Simulation summary

| Formula | System | Theory | Remark | Result |
|---|---|---|---|---|
| normal Hf-O bond near the interface of a-HfO2 on a-In2O3 | 2.0 Å into the amorphous HfO2 from interface 1, total charge 0, reaction: among the atoms of Hf-O + HF, a step that breaks O-H and forms O-H | HSE06 hybrid DFT | one path at one site in one model; an end point may not be fully relaxed; not checked against measurements | E_IS − E(site⁰) − E(HF, gas) -0.73 eV; FS energy referenced to the separated reactants, neutral site and gas-phase HF -0.24 eV |
| a regular Si-O bond near the interface of SiO2 on the polar faces of GaN | 1.3 Å into the amorphous SiO2 from interface 1, the Ga face, (0001), of GaN against SiO2, total charge 0, reaction: Si-O + HF → Si-F + H-O | r²SCAN+rVV10 | one path at one site in one model; not checked against measurements | E_IS − E(site⁰) − E(HF, gas) -0.95 eV; relative energy of the transition state (zero: separated neutral site and HF gas molecule) 1.04 eV; FS energy referenced to the separated reactants, neutral site and gas-phase HF -1.25 eV |
| ordinary Zn-O bond in the near-interface region of a-SiO2 on a-InGaZnO4, model 2 | 0.1 Å into the amorphous SiO2 from interface 1, total charge 0, reaction: Zn-O + HF → Zn-F + H-O | r²SCAN+rVV10 | one path at one site in one model; may include a change elsewhere in the stack; not checked against measurements | E_IS − E(site⁰) − E(HF, gas) -0.20 eV; relative energy of the transition state (zero: separated neutral site and HF gas molecule) 0.25 eV; FS energy referenced to the separated reactants, neutral site and gas-phase HF -0.71 eV |
| O vacancy close to the Si(001)/SiO2 interface | 5.9 Å into the amorphous SiO2 from interface 1, total charge 0, reaction: Si-Si + HF → Si-F + H-Si | HSE06 hybrid DFT | one path at one site in one model; not checked against measurements | E_IS − E(site⁰) − E(HF, gas) 0.91 eV; relative energy of the transition state (zero: separated neutral site and HF gas molecule) 1.71 eV; FS energy referenced to the separated reactants, neutral site and gas-phase HF -0.98 eV |
| regular Al-O bond near the interface of Al2O3 on Al0.25Ga0.75N(0001) | 1.6 Å into the amorphous Al2O3 from interface 1, the Ga face, (0001), of Al0.25Ga0.75N against Al2O3, total charge 0, reaction: among the atoms of Al-O + HF, a step that breaks O-Al, Al-F, O-H and Al-F and forms O-H, O-Al, Al-F and Al-F | HSE06 hybrid DFT | one path at one site in one model; not checked against measurements | E_IS − E(site⁰) − E(HF, gas) -0.82 eV; FS energy referenced to the separated reactants, neutral site and gas-phase HF 1.26 eV |
| normal Ga-O bond near the interface of a-Al2O3 on a-InGaZnO4 | 2.3 Å into the amorphous InGaZnO4 from interface 1, total charge 0, reaction: among the atoms of Ga-O + HF, a step that breaks Ga-O and O-H and forms O-H | RPBE | one path at one site in one model; not checked against measurements | E_IS − E(site⁰) − E(HF, gas) 0.47 eV; FS energy referenced to the separated reactants, neutral site and gas-phase HF 0.47 eV |
| O vacancy near the interface of amorphous SiO2 on monolayer MoS2 | 2.5 Å into the amorphous SiO2 from interface 1, total charge 0, reaction: Si-Si + HF → Si-F + H-Si | r²SCAN+rVV10 | one path at one site in one model; not checked against measurements | E_IS − E(site⁰) − E(HF, gas) -0.51 eV; relative energy of the transition state (zero: separated neutral site and HF gas molecule) 0.45 eV; FS energy referenced to the separated reactants, neutral site and gas-phase HF -3.26 eV |
| regular Si-N bond near the interface of nitrided SiO2 on 4H-SiC(11-20) | 0.8 Å into the 4H-SiC from interface 1, total charge 0, reaction: among the atoms of Si-N + HF, a step that breaks F-H and forms Si-F and N-H | HSE06 hybrid DFT | one path at one site in one model; not checked against measurements | E_IS − E(site⁰) − E(HF, gas) 0.18 eV; FS energy referenced to the separated reactants, neutral site and gas-phase HF 0.67 eV |
| a regular Si-Si bond near the interface of Si4O5N2 on Si(001) | 0.1 Å into the amorphous Si4O5N2 from interface 2, total charge 0, reaction: Si-Si + HF → Si-F + H-Si | r²SCAN+rVV10 | one path at one site in one model; the reactants have a lower arrangement; not checked against measurements | E_IS − E(site⁰) − E(HF, gas) -0.04 eV |
| normal Al-O bond near the interface of a-Al2O3 on a-In3GaZn2O8 | 2.8 Å into the amorphous Al2O3 from interface 2, total charge 0, reaction: among the atoms of Al-O + HF, a step that breaks O-Al, Al-O, Al-O and O-H and forms Al-O, Al-O and O-H | RPBE | one path at one site in one model; an end point may not be fully relaxed; not checked against measurements | E_IS − E(site⁰) − E(HF, gas) 0.51 eV; FS energy referenced to the separated reactants, neutral site and gas-phase HF 0.39 eV |
| normal Hf-O bond near the interface of a-HfO2 on a-SiO2 | 2.1 Å into the amorphous HfO2 from interface 1, total charge 0, reaction: Hf-O + HF → Hf-F + H-O | HISS | one path at one site in one model; not checked against measurements | E_IS − E(site⁰) − E(HF, gas) 0.10 eV; relative energy of the transition state (zero: separated neutral site and HF gas molecule) 1.25 eV |
| normal Al-O bond near the interface of a-Al2O3 on a-InGaZn4O7 | 1.3 Å into the amorphous Al2O3 from interface 2, total charge 0, reaction: among the atoms of Al-O + HF, a step that breaks Ga-O, In-O, Zn-F, Zn-O, O-Al, O-H, Al-O and Al-O and forms In-O, Zn-O, O-Al, O-H, O-Al, Al-O, Al-F and Al-F | HSE06 hybrid DFT | one path at one site in one model; not checked against measurements | E_IS − E(site⁰) − E(HF, gas) 0.14 eV; FS energy referenced to the separated reactants, neutral site and gas-phase HF 0.54 eV |
| an O vacancy near the interface of HfO2/SiO2 on Si(001) | 0.3 Å into the Si from interface 1, the upper (001) face of Si against SiO2, total charge 0, reaction: Si-Si + HF → Si-F + H-Si | r²SCAN+rVV10 | one path at one site in one model; not checked against measurements | E_IS − E(site⁰) − E(HF, gas) -0.08 eV; relative energy of the transition state (zero: separated neutral site and HF gas molecule) 1.11 eV; FS energy referenced to the separated reactants, neutral site and gas-phase HF -0.55 eV |
| normal Zn-O bond near the interface of a-HfO2 on a-InGaZn4O7 | 0.2 Å into the amorphous HfO2 from interface 1, total charge 0, reaction: among the atoms of Zn-O + HF, a step that breaks Zn-O, Zn-O, Hf-O, Hf-F, Hf-O, Hf-O, Hf-F, Hf-O and O-H and forms Ga-O, Hf-O, Hf-O, Hf-O, Hf-F, Hf-F and O-H | HSE06 hybrid DFT | one path at one site in one model; not checked against measurements | E_IS − E(site⁰) − E(HF, gas) -0.92 eV; FS energy referenced to the separated reactants, neutral site and gas-phase HF -0.54 eV |